Relaxed structures from a DFT study of the Si vacancy on Si-terminated C11b MoSi2(112)

They can include metastable forms and reference structures, such as a clean host or a free molecule. Learned potentials proposed many of the starting structures, and made any amorphous part.

A slab (Mo36Si89), relaxed in r2SCAN with the first 54 atoms held:
125
Lattice="13.5521 4.528 0 0 13.584 0 0 0 24" pbc="T T F"
Si 3.382 2.264 6.5
Si 3.382 6.792 6.5
Si 7.899 6.792 6.5
Si 12.416 6.792 6.5
Si 3.382 11.32 6.5
Si 7.899 11.32 6.5
Si 12.416 11.32 6.5
Si 7.899 15.848 6.5
Si 12.416 15.848 6.5
Si 2.228 4.528 7.168
Si 6.745 4.528 7.168
Si 11.262 4.528 7.168
Si 2.228 9.056 7.168
Si 6.745 9.056 7.168
Si 11.262 9.056 7.168
Si 2.228 13.584 7.168
Si 6.745 13.584 7.168
Si 11.262 13.584 7.168
Mo 1.113 2.264 7.814
Mo 5.631 2.264 7.814
Mo 1.113 6.792 7.814
Mo 5.631 6.792 7.814
Mo 10.148 6.792 7.814
Mo 1.113 11.32 7.814
Mo 5.631 11.32 7.814
Mo 10.148 11.32 7.814
Mo 10.148 15.848 7.814
Si -0.001 0 8.459
Si -0.001 4.528 8.459
Si 4.516 4.528 8.459
Si 9.034 4.528 8.459
Si -0.001 9.056 8.459
Si 4.516 9.056 8.459
Si 9.034 9.056 8.459
Si 4.516 13.584 8.459
Si 9.034 13.584 8.459
Si 3.362 2.264 9.128
Si 3.362 6.792 9.128
Si 7.88 6.792 9.128
Si 12.397 6.792 9.128
Si 3.362 11.32 9.128
Si 7.88 11.32 9.128
Si 12.397 11.32 9.128
Si 7.88 15.848 9.128
Si 12.397 15.848 9.128
Mo 2.248 4.528 9.773
Mo 6.765 4.528 9.773
Mo 11.283 4.528 9.773
Mo 2.248 9.056 9.773
Mo 6.765 9.056 9.773
Mo 11.283 9.056 9.773
Mo 2.248 13.584 9.773
Mo 6.765 13.584 9.773
Mo 11.283 13.584 9.773
Si 1.11 2.264 10.368
Si 5.628 2.269 10.37
Si 1.12 6.798 10.43
Si 5.644 6.784 10.434
Si 10.128 6.783 10.403
Si 1.124 11.307 10.431
Si 5.637 11.325 10.429
Si 10.152 11.317 10.427
Si 10.159 15.851 10.422
Si 4.51 4.516 11.101
Si 8.999 4.528 11.102
Si 4.499 9.058 11.085
Si 9.017 9.051 11.097
Si 13.529 9.07 11.089
Si 4.495 13.585 11.103
Si 9.01 13.59 11.096
Si 13.529 13.582 11.104
Si 13.519 18.096 11.083
Mo 3.385 6.804 11.719
Mo 7.893 6.8 11.738
Mo 12.381 6.792 11.697
Mo 3.377 11.316 11.732
Mo 7.889 11.326 11.731
Mo 12.399 11.325 11.731
Mo 7.886 15.834 11.712
Mo 12.41 15.841 11.734
Mo 3.339 2.256 11.775
Si 11.254 4.516 12.324
Si 2.25 4.64 12.344
Si 2.214 9.03 12.309
Si 11.267 9.036 12.321
Si 6.734 9.101 12.297
Si 2.231 13.491 12.329
Si 6.742 13.575 12.317
Si 11.26 13.563 12.31
Si 6.773 4.538 12.485
Si 0.97 2.265 12.912
Si 5.613 2.273 12.92
Si 5.634 6.735 13.204
Si 10.152 6.803 13.201
Si 10.148 11.333 13.215
Si 10.148 15.853 13.185
Si 1.168 6.771 13.344
Si 1.154 11.345 13.281
Si 5.652 11.315 13.271
Mo 4.478 4.505 13.625
Mo 9.038 4.504 13.633
Mo 13.511 4.561 13.605
Mo 13.513 9.026 13.609
Mo 4.464 9.062 13.612
Mo 8.994 9.052 13.632
Mo 13.5 13.584 13.647
Mo 4.521 13.583 13.664
Mo 8.985 13.595 13.655
Si 3.417 6.739 14.327
Si 12.403 6.84 14.293
Si 7.901 11.283 14.309
Si 3.417 11.389 14.344
Si 12.454 11.355 14.308
Si 12.462 15.946 14.31
Si 7.818 15.961 14.332
Si 7.945 6.644 14.37
Si 2.324 0.993 14.482
Si 2.332 3.515 14.476
Si 6.666 8.647 14.66
Si 2.192 9.245 14.719
Si 11.217 9.296 14.746
Si 11.194 13.898 14.723
Si 11.224 4.72 14.758
Si 6.741 13.681 14.757
Si 5.389 2.247 15.217

A slab (Mo36Si89), relaxed in r2SCAN with the first 54 atoms held:
125
Lattice="13.5521 4.528 0 0 13.584 0 0 0 24" pbc="T T F"
Si 3.382 2.264 6.5
Si 3.382 6.792 6.5
Si 7.899 6.792 6.5
Si 12.416 6.792 6.5
Si 3.382 11.32 6.5
Si 7.899 11.32 6.5
Si 12.416 11.32 6.5
Si 7.899 15.848 6.5
Si 12.416 15.848 6.5
Si 2.228 4.528 7.168
Si 6.745 4.528 7.168
Si 11.262 4.528 7.168
Si 2.228 9.056 7.168
Si 6.745 9.056 7.168
Si 11.262 9.056 7.168
Si 2.228 13.584 7.168
Si 6.745 13.584 7.168
Si 11.262 13.584 7.168
Mo 1.113 2.264 7.814
Mo 5.631 2.264 7.814
Mo 1.113 6.792 7.814
Mo 5.631 6.792 7.814
Mo 10.148 6.792 7.814
Mo 1.113 11.32 7.814
Mo 5.631 11.32 7.814
Mo 10.148 11.32 7.814
Mo 10.148 15.848 7.814
Si -0.001 0 8.459
Si -0.001 4.528 8.459
Si 4.516 4.528 8.459
Si 9.034 4.528 8.459
Si -0.001 9.056 8.459
Si 4.516 9.056 8.459
Si 9.034 9.056 8.459
Si 4.516 13.584 8.459
Si 9.034 13.584 8.459
Si 3.362 2.264 9.128
Si 3.362 6.792 9.128
Si 7.88 6.792 9.128
Si 12.397 6.792 9.128
Si 3.362 11.32 9.128
Si 7.88 11.32 9.128
Si 12.397 11.32 9.128
Si 7.88 15.848 9.128
Si 12.397 15.848 9.128
Mo 2.248 4.528 9.773
Mo 6.765 4.528 9.773
Mo 11.283 4.528 9.773
Mo 2.248 9.056 9.773
Mo 6.765 9.056 9.773
Mo 11.283 9.056 9.773
Mo 2.248 13.584 9.773
Mo 6.765 13.584 9.773
Mo 11.283 13.584 9.773
Si 1.123 2.265 10.417
Si 5.636 2.263 10.42
Si 1.118 6.792 10.388
Si 5.628 6.789 10.431
Si 10.152 6.788 10.421
Si 1.124 11.318 10.418
Si 5.635 11.312 10.421
Si 10.142 11.313 10.406
Si 10.154 15.843 10.418
Si 4.492 4.525 11.092
Si 9.006 4.527 11.095
Si 13.53 4.529 11.094
Si 13.539 9.049 11.094
Si 4.493 9.059 11.094
Si 9.007 9.053 11.093
Si 4.495 13.583 11.082
Si 9.014 13.582 11.091
Si 13.54 13.592 11.094
Mo 3.376 2.25 11.725
Mo 3.376 6.791 11.714
Mo 7.88 6.792 11.747
Mo 12.406 6.798 11.734
Mo 3.374 11.334 11.723
Mo 7.894 11.319 11.737
Mo 12.408 11.323 11.725
Mo 7.894 15.847 11.738
Mo 12.41 15.851 11.733
Si 6.735 4.513 12.311
Si 11.258 4.515 12.312
Si 2.255 4.567 12.344
Si 2.254 9.021 12.346
Si 6.735 9.034 12.319
Si 11.261 9.044 12.315
Si 2.222 13.586 12.309
Si 6.74 13.564 12.306
Si 11.265 13.568 12.312
Si 1.08 6.797 13.036
Si 1.15 2.273 13.213
Si 5.634 2.287 13.193
Si 5.542 6.81 13.196
Si 10.157 6.814 13.199
Si 1.147 11.325 13.209
Si 5.632 11.327 13.196
Si 10.162 11.342 13.191
Si 10.163 15.871 13.195
Mo 4.461 4.455 13.644
Mo 8.98 4.526 13.647
Mo 13.497 4.538 13.64
Mo 4.458 9.129 13.645
Mo 8.989 9.061 13.643
Mo 13.512 9.064 13.638
Mo 4.469 13.582 13.627
Mo 8.99 13.583 13.636
Mo 13.51 13.594 13.636
Si 3.365 2.232 14.31
Si 7.889 6.874 14.298
Si 12.445 6.865 14.314
Si 3.361 11.364 14.308
Si 7.911 11.39 14.316
Si 12.475 11.391 14.3
Si 7.916 15.911 14.316
Si 12.449 15.92 14.314
Si 6.646 4.834 14.729
Si 11.179 4.841 14.741
Si 6.662 9.351 14.743
Si 11.193 9.39 14.745
Si 6.67 13.882 14.728
Si 11.19 13.903 14.738
Si 2.204 4.471 14.756
Si 2.203 9.142 14.761
Si 2.166 13.603 14.75

A slab (Mo36Si89), relaxed in r2SCAN with the first 54 atoms held:
125
Lattice="13.5521 4.528 0 0 13.584 0 0 0 24" pbc="T T F"
Si 3.382 2.264 6.5
Si 3.382 6.792 6.5
Si 7.899 6.792 6.5
Si 12.416 6.792 6.5
Si 3.382 11.32 6.5
Si 7.899 11.32 6.5
Si 12.416 11.32 6.5
Si 7.899 15.848 6.5
Si 12.416 15.848 6.5
Si 2.228 4.528 7.168
Si 6.745 4.528 7.168
Si 11.262 4.528 7.168
Si 2.228 9.056 7.168
Si 6.745 9.056 7.168
Si 11.262 9.056 7.168
Si 2.228 13.584 7.168
Si 6.745 13.584 7.168
Si 11.262 13.584 7.168
Mo 1.113 2.264 7.814
Mo 5.631 2.264 7.814
Mo 1.113 6.792 7.814
Mo 5.631 6.792 7.814
Mo 10.148 6.792 7.814
Mo 1.113 11.32 7.814
Mo 5.631 11.32 7.814
Mo 10.148 11.32 7.814
Mo 10.148 15.848 7.814
Si -0.001 0 8.459
Si -0.001 4.528 8.459
Si 4.516 4.528 8.459
Si 9.034 4.528 8.459
Si -0.001 9.056 8.459
Si 4.516 9.056 8.459
Si 9.034 9.056 8.459
Si 4.516 13.584 8.459
Si 9.034 13.584 8.459
Si 3.362 2.264 9.128
Si 3.362 6.792 9.128
Si 7.88 6.792 9.128
Si 12.397 6.792 9.128
Si 3.362 11.32 9.128
Si 7.88 11.32 9.128
Si 12.397 11.32 9.128
Si 7.88 15.848 9.128
Si 12.397 15.848 9.128
Mo 2.248 4.528 9.773
Mo 6.765 4.528 9.773
Mo 11.283 4.528 9.773
Mo 2.248 9.056 9.773
Mo 6.765 9.056 9.773
Mo 11.283 9.056 9.773
Mo 2.248 13.584 9.773
Mo 6.765 13.584 9.773
Mo 11.283 13.584 9.773
Si 1.11 2.262 10.444
Si 5.633 2.26 10.423
Si 1.119 6.783 10.423
Si 5.616 6.787 10.4
Si 10.164 6.793 10.385
Si 1.119 11.322 10.423
Si 5.639 11.316 10.424
Si 10.158 11.33 10.431
Si 10.157 15.836 10.43
Si 4.49 4.525 11.097
Si 9.007 4.513 11.085
Si 13.526 4.535 11.1
Si 13.527 9.049 11.099
Si 4.501 9.056 11.095
Si 9.011 9.071 11.086
Si 4.488 13.582 11.097
Si 9.011 13.585 11.102
Si 13.538 13.585 11.08
Mo 3.365 2.261 11.743
Mo 3.376 6.793 11.734
Mo 7.868 6.795 11.696
Mo 3.378 11.32 11.735
Mo 7.886 11.326 11.725
Mo 12.417 11.339 11.713
Mo 7.881 15.847 11.732
Mo 12.416 15.83 11.718
Mo 12.384 6.791 11.819
Si 11.262 4.414 12.327
Si 2.215 4.502 12.325
Si 6.753 4.529 12.318
Si 2.228 9.038 12.3
Si 6.761 9.045 12.324
Si 11.262 9.181 12.336
Si 2.217 13.581 12.316
Si 6.742 13.563 12.307
Si 11.249 13.576 12.304
Si 10.008 6.798 12.942
Si 5.641 2.284 13.174
Si 1.13 6.82 13.211
Si 5.642 6.802 13.197
Si 1.132 11.318 13.206
Si 5.648 11.332 13.19
Si 1.053 2.279 13.298
Si 10.204 11.306 13.346
Si 10.197 15.869 13.324
Mo 4.475 4.529 13.641
Mo 8.99 4.564 13.611
Mo 8.994 9.033 13.612
Mo 4.482 9.059 13.634
Mo 13.539 9.128 13.62
Mo 8.977 13.59 13.64
Mo 13.516 13.584 13.614
Mo 13.537 18.036 13.625
Mo 4.468 13.585 13.653
Si 3.38 2.324 14.289
Si 7.876 6.845 14.297
Si 3.415 6.855 14.318
Si 12.428 11.311 14.339
Si 3.412 11.365 14.312
Si 7.933 11.359 14.305
Si 7.938 15.933 14.31
Si 12.433 15.874 14.342
Si 11.402 5.516 14.47
Si 11.437 8.032 14.46
Si 2.146 4.808 14.747
Si 2.163 9.303 14.719
Si 11.229 13.651 14.72
Si 2.137 13.762 14.741
Si 6.681 13.878 14.728
Si 6.702 4.718 14.752
Si 6.711 9.294 14.758

A slab (Mo36Si89), relaxed in r2SCAN with the first 54 atoms held:
125
Lattice="13.5521 4.528 0 0 13.584 0 0 0 24" pbc="T T F"
Si 3.382 2.264 6.5
Si 3.382 6.792 6.5
Si 7.899 6.792 6.5
Si 12.416 6.792 6.5
Si 3.382 11.32 6.5
Si 7.899 11.32 6.5
Si 12.416 11.32 6.5
Si 7.899 15.848 6.5
Si 12.416 15.848 6.5
Si 2.228 4.528 7.168
Si 6.745 4.528 7.168
Si 11.262 4.528 7.168
Si 2.228 9.056 7.168
Si 6.745 9.056 7.168
Si 11.262 9.056 7.168
Si 2.228 13.584 7.168
Si 6.745 13.584 7.168
Si 11.262 13.584 7.168
Mo 1.113 2.264 7.814
Mo 5.631 2.264 7.814
Mo 1.113 6.792 7.814
Mo 5.631 6.792 7.814
Mo 10.148 6.792 7.814
Mo 1.113 11.32 7.814
Mo 5.631 11.32 7.814
Mo 10.148 11.32 7.814
Mo 10.148 15.848 7.814
Si -0.001 0 8.459
Si -0.001 4.528 8.459
Si 4.516 4.528 8.459
Si 9.034 4.528 8.459
Si -0.001 9.056 8.459
Si 4.516 9.056 8.459
Si 9.034 9.056 8.459
Si 4.516 13.584 8.459
Si 9.034 13.584 8.459
Si 3.362 2.264 9.128
Si 3.362 6.792 9.128
Si 7.88 6.792 9.128
Si 12.397 6.792 9.128
Si 3.362 11.32 9.128
Si 7.88 11.32 9.128
Si 12.397 11.32 9.128
Si 7.88 15.848 9.128
Si 12.397 15.848 9.128
Mo 2.248 4.528 9.773
Mo 6.765 4.528 9.773
Mo 11.283 4.528 9.773
Mo 2.248 9.056 9.773
Mo 6.765 9.056 9.773
Mo 11.283 9.056 9.773
Mo 2.248 13.584 9.773
Mo 6.765 13.584 9.773
Mo 11.283 13.584 9.773
Si 1.114 2.268 10.412
Si 5.634 2.278 10.38
Si 1.126 6.787 10.427
Si 5.64 6.782 10.433
Si 10.141 6.782 10.417
Si 1.117 11.316 10.424
Si 5.633 11.323 10.419
Si 10.145 11.317 10.42
Si 10.157 15.849 10.418
Si 4.489 4.529 11.109
Si 8.993 4.528 11.094
Si 13.522 4.524 11.087
Si 4.495 9.048 11.089
Si 9.012 9.052 11.098
Si 13.543 9.056 11.09
Si 4.495 13.583 11.084
Si 9.011 13.589 11.088
Si 13.526 13.582 11.093
Mo 3.378 2.239 11.737
Mo 3.379 6.81 11.731
Mo 7.895 6.8 11.736
Mo 12.404 6.789 11.725
Mo 3.371 11.324 11.721
Mo 7.877 11.321 11.742
Mo 12.402 11.326 11.724
Mo 7.892 15.833 11.711
Mo 12.404 15.846 11.731
Si 11.233 4.504 12.308
Si 11.269 9.041 12.321
Si 2.213 9.108 12.302
Si 6.732 9.082 12.305
Si 2.216 13.539 12.308
Si 6.743 13.6 12.302
Si 11.255 13.564 12.313
Si 2.266 4.531 12.506
Si 6.757 4.541 12.476
Si 5.644 2.277 12.97
Si 1.088 2.295 13.117
Si 1.123 6.758 13.161
Si 5.628 6.759 13.176
Si 10.144 6.808 13.184
Si 5.621 11.31 13.224
Si 10.159 11.332 13.208
Si 10.16 15.848 13.18
Si 1.142 11.321 13.274
Mo 4.473 4.507 13.622
Mo 9.022 4.5 13.63
Mo 13.483 4.53 13.625
Mo 8.982 9.048 13.64
Mo 4.459 9.076 13.625
Mo 13.462 9.062 13.59
Mo 4.481 13.609 13.637
Mo 8.984 13.583 13.633
Mo 13.493 13.588 13.634
Si 3.42 6.66 14.343
Si 12.438 6.867 14.294
Si 3.373 11.332 14.317
Si 7.914 11.255 14.317
Si 12.443 11.369 14.303
Si 7.883 15.905 14.306
Si 12.442 15.919 14.304
Si 3.378 2.354 14.351
Si 7.902 6.632 14.354
Si 11.184 4.83 14.733
Si 6.644 8.649 14.686
Si 2.159 8.682 14.683
Si 6.718 13.367 14.73
Si 2.129 13.918 14.7
Si 11.177 13.889 14.738
Si 11.185 9.335 14.754
Si 5.621 2.008 15.371

A slab (Mo36Si89), relaxed in r2SCAN with the first 54 atoms held:
125
Lattice="13.5521 4.528 0 0 13.584 0 0 0 24" pbc="T T F"
Si 3.382 2.264 6.5
Si 3.382 6.792 6.5
Si 7.899 6.792 6.5
Si 12.416 6.792 6.5
Si 3.382 11.32 6.5
Si 7.899 11.32 6.5
Si 12.416 11.32 6.5
Si 7.899 15.848 6.5
Si 12.416 15.848 6.5
Si 2.228 4.528 7.168
Si 6.745 4.528 7.168
Si 11.262 4.528 7.168
Si 2.228 9.056 7.168
Si 6.745 9.056 7.168
Si 11.262 9.056 7.168
Si 2.228 13.584 7.168
Si 6.745 13.584 7.168
Si 11.262 13.584 7.168
Mo 1.113 2.264 7.814
Mo 5.631 2.264 7.814
Mo 1.113 6.792 7.814
Mo 5.631 6.792 7.814
Mo 10.148 6.792 7.814
Mo 1.113 11.32 7.814
Mo 5.631 11.32 7.814
Mo 10.148 11.32 7.814
Mo 10.148 15.848 7.814
Si -0.001 0 8.459
Si -0.001 4.528 8.459
Si 4.516 4.528 8.459
Si 9.034 4.528 8.459
Si -0.001 9.056 8.459
Si 4.516 9.056 8.459
Si 9.034 9.056 8.459
Si 4.516 13.584 8.459
Si 9.034 13.584 8.459
Si 3.362 2.264 9.128
Si 3.362 6.792 9.128
Si 7.88 6.792 9.128
Si 12.397 6.792 9.128
Si 3.362 11.32 9.128
Si 7.88 11.32 9.128
Si 12.397 11.32 9.128
Si 7.88 15.848 9.128
Si 12.397 15.848 9.128
Mo 2.248 4.528 9.773
Mo 6.765 4.528 9.773
Mo 11.283 4.528 9.773
Mo 2.248 9.056 9.773
Mo 6.765 9.056 9.773
Mo 11.283 9.056 9.773
Mo 2.248 13.584 9.773
Mo 6.765 13.584 9.773
Mo 11.283 13.584 9.773
Si 1.127 2.266 10.431
Si 5.632 2.275 10.424
Si 1.128 6.786 10.431
Si 5.632 6.791 10.421
Si 10.148 6.788 10.415
Si 1.117 11.317 10.425
Si 5.632 11.325 10.42
Si 10.147 11.317 10.418
Si 10.153 15.843 10.422
Si 4.477 4.529 11.097
Si 9.003 4.525 11.09
Si 13.528 4.526 11.093
Si 4.495 9.05 11.089
Si 9.012 9.056 11.094
Si 13.54 9.053 11.09
Si 4.494 13.593 11.091
Si 9.007 13.582 11.092
Si 13.528 13.582 11.092
Mo 3.38 2.257 11.735
Mo 3.381 6.807 11.732
Mo 7.892 6.789 11.735
Mo 12.404 6.787 11.729
Mo 3.377 11.323 11.72
Mo 7.883 11.315 11.734
Mo 12.403 11.325 11.723
Mo 7.891 15.841 11.735
Mo 12.4 15.847 11.732
Si 6.723 4.545 12.313
Si 11.251 4.501 12.302
Si 11.274 9.043 12.321
Si 2.214 9.105 12.301
Si 6.733 9.071 12.312
Si 2.216 13.538 12.303
Si 6.733 13.6 12.313
Si 11.253 13.563 12.309
Si 2.243 4.531 12.475
Si 5.635 2.235 13.191
Si 1.135 2.309 13.189
Si 1.13 6.757 13.187
Si 5.63 6.787 13.188
Si 10.153 6.807 13.178
Si 5.62 11.301 13.212
Si 10.163 11.325 13.191
Si 10.156 15.855 13.192
Si 1.148 11.32 13.298
Mo 4.51 4.536 13.634
Mo 8.98 4.518 13.64
Mo 13.487 4.526 13.632
Mo 8.982 9.046 13.636
Mo 4.464 9.061 13.63
Mo 13.458 9.062 13.595
Mo 4.464 13.587 13.633
Mo 8.981 13.568 13.641
Mo 13.487 13.591 13.63
Si 7.916 6.721 14.307
Si 12.44 6.864 14.301
Si 7.917 11.249 14.311
Si 3.371 11.32 14.318
Si 12.435 11.373 14.302
Si 7.919 15.773 14.31
Si 12.427 15.909 14.306
Si 3.415 2.389 14.362
Si 3.391 6.665 14.354
Si 6.668 4.212 14.74
Si 11.188 4.832 14.719
Si 2.15 8.692 14.685
Si 6.648 8.743 14.736
Si 6.652 13.271 14.736
Si 11.188 13.855 14.736
Si 2.141 13.97 14.68
Si 11.185 9.338 14.756

A slab (Mo48Si120), relaxed in r2SCAN with the first 72 atoms held:
168
Lattice="9.0347 -13.584 0 9.0347 13.584 0 0 0 24" pbc="T T F"
Si 7.899 -11.32 6.5
Si 7.899 -6.792 6.5
Si 12.416 -6.792 6.5
Si 3.382 -2.264 6.5
Si 7.899 -2.264 6.5
Si 12.416 -2.264 6.5
Si 3.382 2.264 6.5
Si 7.899 2.264 6.5
Si 12.416 2.264 6.5
Si 7.899 6.792 6.5
Si 12.416 6.792 6.5
Si 7.899 11.32 6.5
Si 6.745 -9.056 7.168
Si 11.262 -9.056 7.168
Si 6.745 -4.528 7.168
Si 11.262 -4.528 7.168
Si 2.228 0 7.168
Si 6.745 0 7.168
Si 11.262 0 7.168
Si 15.78 0 7.168
Si 6.745 4.528 7.168
Si 11.262 4.528 7.168
Si 6.745 9.056 7.168
Si 11.262 9.056 7.168
Mo 10.148 -11.32 7.814
Mo 5.631 -6.792 7.814
Mo 10.148 -6.792 7.814
Mo 5.631 -2.264 7.814
Mo 10.148 -2.264 7.814
Mo 14.665 -2.264 7.814
Mo 5.631 2.264 7.814
Mo 10.148 2.264 7.814
Mo 14.665 2.264 7.814
Mo 5.631 6.792 7.814
Mo 10.148 6.792 7.814
Mo 10.148 11.32 7.814
Si 9.034 -9.056 8.459
Si 4.516 -4.528 8.459
Si 9.034 -4.528 8.459
Si 13.551 -4.528 8.459
Si -0.001 0 8.459
Si 4.516 0 8.459
Si 9.034 0 8.459
Si 13.551 0 8.459
Si 4.516 4.528 8.459
Si 9.034 4.528 8.459
Si 13.551 4.528 8.459
Si 9.034 9.056 8.459
Si 7.88 -11.32 9.128
Si 7.88 -6.792 9.128
Si 12.397 -6.792 9.128
Si 3.362 -2.264 9.128
Si 7.88 -2.264 9.128
Si 12.397 -2.264 9.128
Si 3.362 2.264 9.128
Si 7.88 2.264 9.128
Si 12.397 2.264 9.128
Si 7.88 6.792 9.128
Si 12.397 6.792 9.128
Si 7.88 11.32 9.128
Mo 6.765 -9.056 9.773
Mo 11.283 -9.056 9.773
Mo 6.765 -4.528 9.773
Mo 11.283 -4.528 9.773
Mo 2.248 0 9.773
Mo 6.765 0 9.773
Mo 11.283 0 9.773
Mo 15.8 0 9.773
Mo 6.765 4.528 9.773
Mo 11.283 4.528 9.773
Mo 6.765 9.056 9.773
Mo 11.283 9.056 9.773
Si 10.152 -11.324 10.414
Si 5.635 -6.796 10.414
Si 10.152 -6.796 10.414
Si 5.635 -2.268 10.414
Si 10.152 -2.268 10.414
Si 14.67 -2.268 10.414
Si 5.635 2.26 10.414
Si 10.152 2.26 10.414
Si 14.67 2.26 10.414
Si 5.635 6.788 10.414
Si 10.152 6.788 10.414
Si 10.152 11.316 10.414
Si 9.01 -9.057 11.091
Si 4.493 -4.529 11.091
Si 9.01 -4.529 11.091
Si 13.528 -4.529 11.091
Si 4.493 -0.001 11.091
Si 9.01 -0.001 11.091
Si 13.528 -0.001 11.091
Si 18.045 -0.001 11.091
Si 4.493 4.527 11.091
Si 9.01 4.527 11.091
Si 13.528 4.527 11.091
Si 9.01 9.055 11.091
Mo 7.892 -11.319 11.736
Mo 7.892 -6.791 11.736
Mo 12.41 -6.791 11.736
Mo 3.375 -2.263 11.736
Mo 7.892 -2.263 11.736
Mo 12.41 -2.263 11.736
Mo 3.375 2.265 11.736
Mo 7.892 2.265 11.736
Mo 12.41 2.265 11.736
Mo 7.892 6.793 11.736
Mo 12.41 6.793 11.736
Mo 7.892 11.321 11.736
Si 6.742 -9.069 12.314
Si 11.259 -9.069 12.314
Si 6.742 -4.541 12.314
Si 11.259 -4.541 12.314
Si 2.224 -0.013 12.314
Si 6.742 -0.013 12.314
Si 11.259 -0.013 12.314
Si 15.776 -0.013 12.314
Si 6.742 4.515 12.314
Si 11.259 4.515 12.314
Si 6.742 9.043 12.314
Si 11.259 9.043 12.314
Si 10.161 -11.297 13.19
Si 5.644 -6.769 13.19
Si 10.161 -6.769 13.19
Si 5.644 -2.241 13.19
Si 10.161 -2.241 13.19
Si 14.679 -2.241 13.19
Si 5.644 2.287 13.19
Si 10.161 2.287 13.19
Si 14.679 2.287 13.19
Si 5.644 6.815 13.19
Si 10.161 6.815 13.19
Si 10.161 11.343 13.19
Mo 8.98 -9.053 13.643
Mo 4.463 -4.525 13.643
Mo 8.98 -4.525 13.643
Mo 13.497 -4.525 13.643
Mo 4.463 0.003 13.643
Mo 8.98 0.003 13.643
Mo 13.497 0.003 13.643
Mo 18.015 0.003 13.643
Mo 4.463 4.531 13.643
Mo 8.98 4.531 13.643
Mo 13.497 4.531 13.643
Mo 8.98 9.059 13.643
Si 7.917 -11.248 14.317
Si 7.917 -6.72 14.317
Si 12.435 -6.72 14.317
Si 3.4 -2.192 14.317
Si 7.917 -2.192 14.317
Si 12.435 -2.192 14.317
Si 3.4 2.336 14.317
Si 7.917 2.336 14.317
Si 12.435 2.336 14.317
Si 7.917 6.864 14.317
Si 12.435 6.864 14.317
Si 7.917 11.392 14.317
Si 6.657 -8.732 14.747
Si 11.174 -8.732 14.747
Si 6.657 -4.204 14.747
Si 11.174 -4.204 14.747
Si 2.14 0.324 14.747
Si 6.657 0.324 14.747
Si 11.174 0.324 14.747
Si 15.692 0.324 14.747
Si 6.657 4.852 14.747
Si 11.174 4.852 14.747
Si 6.657 9.38 14.747
Si 11.174 9.38 14.747
